Calculated properties

| Crystal | Symmetry | System | Theory | Calculated energy band gap [eV] |
|---|---|---|---|---|
| ZrNi2Al5 | I4/mmm | (100) facet, 8.0 Å thick film | SG4 | 0.00 |